Computed values

Crystal & Symmetry & Case & Method & Remark & Result \\
\hline
cubic diamond (C) & - & substitutional molybdenum dopant, charge 0, spin 1, about Td symmetry, nucleus: C with 3 C at 1.50 Å and 1 Mo at 1.86 Å, 1.86 Å from the atom with the most spin, mean of 4 alike & DD-PBE0 on HSE06 geometries & - & ¹³C Fermi contact term a -13.1 MHz; axial component b of the carbon-13 hyperfine tensor (A∥ = a + 2b) 0.18 MHz; local spin population from Voronoi analysis 0.034 electrons \\
3C-SiC & F$\bar{4}$3m & silicon-site platinum, 3C polytype, charge -1, spin 3/2, about Td symmetry, nucleus: C with 4 Si at 1.88 to 1.89 Å, 5.66 Å from the atom with the most spin, mean of 4 alike & r²SCAN on HSE06 geometries & in a test radical the isotropic part was over 25% off the all-electron value & ¹³C Fermi contact term a 1.64 MHz; axial component b of the carbon-13 hyperfine tensor (A∥ = a + 2b) 0.06 MHz \\